Si0.9375Ge0.0625/Si0.40625Ge0.59375 on Si0.75Ge0.25(001); HSE06+SOC; electron barrier from the first layer into the second layer 0.321 eV; hole barrier from the first layer into the second layer -0.465 eV; calculated energy gap of the first layer 0.978 eV; calculated energy gap of the second layer 0.834 eV
WSe2 monolayer in contact with Sc(10-10); r2SCAN+rVV10 (remark: the sheet didn't stay whole); unrelaxed W_sep 2.35 J/m^2; monolayer–substrate separation 2.01 angstrom; WF of the contact 3.68 eV; vacuum level change (sheet-covered minus bare surface) 0.624 eV
Pt(111) on top of rhombohedral Al2O3(0001); r2SCAN+rVV10 with HSE06 band edges (remark: this method failed a lab check: a barrier's change between two metals on one substrate); barrier height Φ_Bn 4.92 eV; barrier height Φ_Bp 3.28 eV
Mo(110) on NbC(001) (rock salt structure); r2SCAN+rVV10; work of interfacial separation per unit area 3.74 J/m^2; work of adhesion W_ad (at most 2γ_metal) 3.74 J/m^2; Young–Dupré contact angle 83.8 °; equilibrium interfacial distance d_0 1.50 angstrom